Simulation summary

Formula, Space group, Case, Method, Remark, Result
ZnSr, "Cmcm, orthorhombic", -, r2SCAN, -, "average DOS within approximately ±0.2 eV of the Fermi level 0.881 states/eV per atom; average band velocity magnitude at EF 4.014 10⁵ m/s; Drude ħω_p (rms average over x, y and z) 4.462 eV; ρ0λ averaged over transport directions 13.19 10⁻¹⁶ Ω m²"
Mo6IrAl, P4/mmm, -, SCAN, -, average DOS within approximately ±0.2 eV of the Fermi level 0.772 states/eV per atom
InAlSn2, P4/mmm, -, HSE06, doubtful: it relaxed to a cell whose proportions differ from the given one's by over 8%, average DOS within approximately ±0.2 eV of the Fermi level 0.506 states/eV per atom; average band velocity magnitude at EF 10.06 10⁵ m/s
ZnAgPdHf, "F-43m, cubic", -, HSE06, -, average DOS within approximately ±0.2 eV of the Fermi level 0.522 states/eV per atom; average band velocity magnitude at EF 5.884 10⁵ m/s; GH 25.54 GPa; E_Hill 72.09 GPa; C11 150.6 GPa; C12 127.9 GPa
AuLu2O2, "I4/mmm, tetragonal", -, OFR2, -, average DOS within approximately ±0.2 eV of the Fermi level 0.170 states/eV per atom
NiPdSi, "P4/nmm, tetragonal", -, BEEF-vdW, -, average DOS within approximately ±0.2 eV of the Fermi level 0.148 states/eV per atom
In2NiLaSi, "Imm2, orthorhombic", -, LDA, -, average DOS within approximately ±0.2 eV of the Fermi level 0.293 states/eV per atom
NiCoZr2, "P21/m, monoclinic", -, optB88-vdW, -, average DOS within approximately ±0.2 eV of the Fermi level 0.844 states/eV per atom
ZnHgYLa, "F-43m, cubic", -, r2SCAN, -, average DOS within approximately ±0.2 eV of the Fermi level 1.133 states/eV per atom; average band velocity magnitude at EF 2.618 10⁵ m/s
Zn2TiSb, "P4/mmm, tetragonal", -, MS-B86bl, -, average DOS within approximately ±0.2 eV of the Fermi level 0.636 states/eV per atom
AlCuPt, "Ama2, orthorhombic", -, r2SCAN+SOC, -, average DOS within approximately ±0.2 eV of the Fermi level 0.332 states/eV per atom
Zr2CN, "Pmma, orthorhombic", -, HSE06, -, average DOS within approximately ±0.2 eV of the Fermi level 0.381 states/eV per atom
PtNbTa, "Fmmm, orthorhombic", with the lattice vectors of TaNbCo, r2SCAN, -, "average DOS within approximately ±0.2 eV of the Fermi level 0.785 states/eV per atom; Drude ħω_p (rms average over x, y and z) 3.984 eV; ρ0λ averaged over transport directions 11.57 10⁻¹⁶ Ω m²"
IrRu3, "Pmm2, orthorhombic", -, PBEsol, -, "average DOS within approximately ±0.2 eV of the Fermi level 0.787 states/eV per atom; average band velocity magnitude at EF 5.956 10⁵ m/s; Drude ħω_p (rms average over x, y and z) 8.209 eV; ρ0λ averaged over transport directions 4.991 10⁻¹⁶ Ω m²"
Al2Pd, "P-62m, hexagonal", -, HSE06, -, average DOS within approximately ±0.2 eV of the Fermi level 0.264 states/eV per atom
BiFeLa3, "R3m, rhombohedral", +2% equibiaxial strain in (0001), AM05, -, average DOS within approximately ±0.2 eV of the Fermi level 0.868 states/eV per atom; elastic strain energy 8.287 meV/atom; mean in-plane stress σ∥ (positive = tensile) 2.151 GPa
PtZr2Ti, "Ama2, orthorhombic", -, r2SCAN+SOC, -, average DOS within approximately ±0.2 eV of the Fermi level 1.096 states/eV per atom
HfNb3CN3, Pm-3m, -, r2SCAN, -, average DOS within approximately ±0.2 eV of the Fermi level 0.460 states/eV per atom; GH 164.4 GPa; E_Hill 419.8 GPa; C11 629.4 GPa; C12 154.4 GPa; C44 128.1 GPa
RuFe5, "Cmmm, orthorhombic", -, rev-vdW-DF2, -, average DOS within approximately ±0.2 eV of the Fermi level 1.036 states/eV per atom; spin polarisation in the vicinity of the Fermi level 33.60 %; maximum atom-resolved spin moment 2.441 Bohr magnetons
Re3Ti5, "P4/mmm, tetragonal", -, HSE06, -, average DOS within approximately ±0.2 eV of the Fermi level 0.868 states/eV per atom
ZrInSi2, P4/mmm, -, r2SCAN, -, "average DOS within approximately ±0.2 eV of the Fermi level 0.553 states/eV per atom; Drude ħω_p (rms average over x, y and z) 7.146 eV; unscreened plasma energy in the basal plane 7.119 eV; intraband plasma energy for polarisation parallel to the c axis 7.199 eV; ρ0λ averaged over transport directions 8.252 10⁻¹⁶ Ω m²; resistivity–mean free path product in the basal plane 8.138 10⁻¹⁶ Ω m²"
L21 AlCu2Ti, -, uniaxially strained by -1.5% along [110], AM05, -, "average DOS within approximately ±0.2 eV of the Fermi level 0.423 states/eV per atom; average band velocity magnitude at EF 4.930 10⁵ m/s; elastic strain energy 1.429 meV/atom; uniaxial stress (+ tensile, − compressive) -2.387 GPa"
GaPt2Mn, "Fm-3m, cubic", -, PBEsol, -, average DOS within approximately ±0.2 eV of the Fermi level 0.517 states/eV per atom; average band velocity magnitude at EF 6.028 10⁵ m/s; spin polarisation in the vicinity of the Fermi level -18.07 %; maximum atom-resolved spin moment 3.736 Bohr magnetons
CoAl4, R-3m, -, optPBE-vdW, -, average DOS within approximately ±0.2 eV of the Fermi level 0.498 states/eV per atom; spin polarisation in the vicinity of the Fermi level -18.06 %; maximum atom-resolved spin moment 0.582 Bohr magnetons
Al4CuIr5, "P4/mmm, tetragonal", -, LDA, -, average DOS within approximately ±0.2 eV of the Fermi level 0.275 states/eV per atom
CuAu2Mg3, "Cmmm, orthorhombic", -, HSEsol, -, average DOS within approximately ±0.2 eV of the Fermi level 0.252 states/eV per atom
CoSi2, I4/mcm, at 1.5 GPa, r2SCAN, -, average DOS within approximately ±0.2 eV of the Fermi level 0.317 states/eV per atom
L12 TaCo3, Pm-3m, +1.5% biaxial strain in the (001) plane, vdW-DF3-opt1, -, average DOS within approximately ±0.2 eV of the Fermi level 0.946 states/eV per atom; average band velocity magnitude at EF 2.592 10⁵ m/s; elastic strain energy 5.886 meV/atom; mean in-plane stress σ∥ (positive = tensile) 5.914 GPa
niobium gallium carbide MAX phase, -, +2.4% equibiaxial strain in (10-10), PBEsol, -, average DOS within approximately ±0.2 eV of the Fermi level 0.453 states/eV per atom; elastic strain energy 17.83 meV/atom; mean in-plane stress σ∥ (positive = tensile) 8.074 GPa
Al2GaMg2, "P2/m, monoclinic", -, HSE06, -, average DOS within approximately ±0.2 eV of the Fermi level 0.326 states/eV per atom
Zn2AuZr, "Fm-3m, cubic", -, r2SCAN, -, "average DOS within approximately ±0.2 eV of the Fermi level 0.467 states/eV per atom; average band velocity magnitude at EF 4.819 10⁵ m/s; Drude ħω_p (rms average over x, y and z) 4.610 eV; ρ0λ averaged over transport directions 12.87 10⁻¹⁶ Ω m²"
ordered Zr0.5Ti0.5Te2, "P2/m, monoclinic", -, optB88-vdW, doubtful, average DOS within approximately ±0.2 eV of the Fermi level 0.375 states/eV per atom